DFT results

Calculations on a substitutional Hg impurity at the Al site (HgAl) in Pt<sub>7</sub>Al [Fm-3m] (1/4 substitution) with r²SCAN yield an a of 7.869 Å, an average bond length at the dopant site (12 nearest neighbors) of 2.859 Å and a lattice volume change on a per-atom basis of 1.189 %.
Calculations on ordered Mg<sub>0.5</sub>Zn<sub>0.5</sub>Si<sub>0.5</sub>Ge<sub>0.5</sub>O<sub>3</sub> [Cm] with DFT-LDA yield an electron effective mass m* of 0.31 m0.
With GGA-PBEsol, we obtain for La3RhPt2In3 [P31m] an electronic density of states near the Fermi level (within about 0.4 eV) of 0.705 states/eV per atom.
Calculations on Ca<sub>3</sub>FeN<sub>3</sub>(001) [Cmcm] (film 7.4 angstroms in thickness) with MS1 (remark: doubtful: it includes the strain energy of another functional's geometry) yield a surface energy σ of 0.81 J/m^2.
Calculations on RuCoNi<sub>2</sub>(10-10) [R-3m] (film 5.9 angstroms in thickness) with optPBE-vdW yield an electronic density of states near the Fermi level (within about 0.2 eV) of 1.636 states/eV per atom, a spin polarisation in the vicinity of the Fermi level of -38.67 % and a maximum site-projected spin moment of 1.820 Bohr magnetons.
Calculations on Ti<sub>7</sub>WSn<sub>2</sub>C<sub>4</sub>P<sub>2</sub> [P3m1] (intermediate pair) with GGA-PBEsol yield an electronic density of states near the Fermi level (within about 0.4 eV) of 0.393 states/eV per atom and a pair interaction energy (negative = attractive) of -0.106 eV.
With SOGGA, we obtain for Al substituting for V in Ni3V2O8 [Cmce] (1 in 4) (remark: doubtful: it includes the strain energy of another functional's geometry) a substitutional energy of 1.12 eV.
With r²SCAN, we obtain for OsTlO3 [R-3] a mass density of 8.791 g cm⁻³.
Calculations on NbIr [P4/mmm] with PBEsol+DMFT yield a largest screened d-shell local moment in the paramagnetic phase of 0.056 Bohr magnetons and a maximum instantaneous local moment of a d shell of 1.713 Bohr magnetons.
Calculations on ordered Mg<sub>0.4</sub>Cd<sub>0.2</sub>Zn<sub>0.4</sub>Se(100) [I-4m2] (film 6.2 angstroms in thickness) with HISS yield an ionisation energy of 6.46 eV.
With r²SCAN, we obtain for a substitutional Ga impurity at the Zn site (GaZn) (site 1 of 5) in zeta phase FeZn<sub>13</sub> (x_Ga = 7.69%) an electronic density of states near the Fermi level (within about 0.4 eV) of 0.250 states/eV per atom.
With BEEF-vdW, we obtain for Mo<sub>2</sub>Ru<sub>4</sub>CuAl(11-20) [R-3m] (film 10.6 angstroms in thickness) an electronic density of states near the Fermi level (within about 0.2 eV) of 0.615 states/eV per atom.
With r2SCAN+rVV10, we obtain for LiRaFeF<sub>6</sub> [P312] (remark: doubtful: it includes the strain energy of another functional's geometry) a ΔE<sub>f</sub> of -3.28 eV atom⁻¹.
With r²SCAN, we obtain for Ga<sub>2</sub>SSe<sub>2</sub>(010) [Cm] (film 11.3 angstroms in thickness) a surface energy σ of 0.33 J/m^2.
With HSE, we obtain for Sb substituting for Te in KTlTe2 [I4/mcm] (1 in 16) a cell spin magnetic moment of 1 Bohr magnetons and a maximum site-projected spin moment of 0.531 Bohr magnetons.
With GGA-PBEsol, we obtain for a neutral vacant N site (VN) (site 1 of 3) in LaCoN<sub>3</sub> [C2/m] (calculated in a cell of 30 atoms) a cell spin magnetic moment of 1 Bohr magnetons and a maximum site-projected spin moment of 0.572 Bohr magnetons.
With HSEsol, we obtain for pyrochlore-type La<sub>2</sub>Zr<sub>2</sub>O<sub>7</sub> a calculated largest gap near E<sub>F</sub> of 5.573 eV and a calculated E<sub>gap</sub> (HOMO-LUMO) of 5.573 eV.
Calculations on a neutral vacant Ga site (VGa) (4-fold site) in La<sub>2</sub>Ir<sub>4</sub>CuGa<sub>3</sub> [P-4m2] (calculated in a cell of 30 atoms) with SG4 yield an electronic density of states near the Fermi level (within about 0.4 eV) of 0.531 states/eV per atom.
With r2SCAN+rVV10, we obtain for a substitutional Pd impurity at the B site (PdB) in wurtzite BP (1/36 substitution) (remark: doubtful) a substitutional energy of 3.68 eV.
With r2SCAN+rVV10, we obtain for SiC(010) [Amm2] (film 15.7 angstroms in thickness) a calculated bandgap of 0.00 eV. When bulk SiC (6H, P63mc) is measured, the band gap is 3.0 eV (indirect).
Calculations on Mg<sub>2</sub>ZrO<sub>4</sub>(010) [C2/m] (film 8.3 angstroms in thickness) with r²SCAN yield an ionisation energy of 4.55 eV.
Calculations on a substitutional Ca impurity at the Sr site (CaSr) (next to 4 Sn and 12 Zn) in Sr<sub>2</sub>Zn<sub>5</sub>Sn<sub>3</sub> [Cmm2] (1/6 substitution) with PET-MAD-S 1.6 (machine-learned potential) yield a substitutional energy of 0.30 eV.
Calculations on HfTaIr<sub>6</sub> [Fm-3m] with r²SCAN yield a mass density of 20.82 g cm⁻³, a mean nearest-neighbour distance of 2.773 Å, an a of 7.844 Å, a mean Ta–neighbor distance (12 nearest neighbors) of 2.773 Å and a mean Hf–neighbor distance (12 nearest neighbors) of 2.773 Å.
With HSE, we obtain for a substitutional Cu impurity at the Cd site (CuCd) (site 1 of 2) in BeCd<sub>3</sub>Te<sub>4</sub> [I-42m] (1/15 substitution) a calculated largest gap near E<sub>F</sub> of 1.682 eV, a cell spin magnetic moment of 1 Bohr magnetons and a maximum site-projected spin moment of 0.219 Bohr magnetons.
With HSE, we obtain for neutral Fe on the Co site (FeCo) (next to 2 Co, 2 Fe, 2 Mn and 6 Ni) in MnFe<sub>2</sub>Co<sub>3</sub>Ni<sub>6</sub> [P2/m] (calculated in a cell of 24 atoms) (remark: doubtful: the run may have ended in a false, metastable or unconverged electronic or spin state) an electronic density of states near the Fermi level (within about 0.4 eV) of 0.274 states/eV per atom, a spin polarisation in the vicinity of the Fermi level of -24.23 % and a cell spin magnetic moment of 40.5 Bohr magnetons.
With r²SCAN, we obtain for BaCu [R-3m] an electronic density of states near the Fermi level (within about 0.4 eV) of 0.768 states/eV per atom.
With HSE, we obtain for Ca substituting for Ba in Ba3MnN3 [P63/m] (1 in 12) (remark: doubtful) a cell spin magnetic moment of 5.002 Bohr magnetons.
Calculations on Y<sub>3</sub>PtAl<sub>3</sub>Si<sub>2</sub>(10-10) [P-62m] (film 11.8 angstroms in thickness) with DFT-LDA (remark: doubtful: it includes the strain energy of another functional's geometry) yield a surface energy σ of 1.43 J/m^2.
Calculations on IrPdSi<sub>2</sub>(010) [P2<sub>1</sub>/m] (film 5.3 angstroms in thickness) with HSE yield an electronic density of states near the Fermi level (within about 0.2 eV) of 0.271 states/eV per atom.
Calculations on Y<sub>4</sub>Zn<sub>3</sub>Ga [R-3m] with GGA-PBEsol yield an a of 4.983 Å and a length of lattice vector c of 24.44 Å.
With HISS, we obtain for a neutral vacant Ni site (VNi) (next to 2 Au and 6 Sn) in InAuNiSn [P3m1] (calculated in a cell of 36 atoms) an electronic density of states near the Fermi level (within about 0.4 eV) of 0.377 states/eV per atom.
Calculations on CsIBr<sub>2</sub>(11-20) [R-3m] (film 16.1 angstroms in thickness) with rev-vdW-DF2 yield a calculated min. direct gap of 1.872 eV.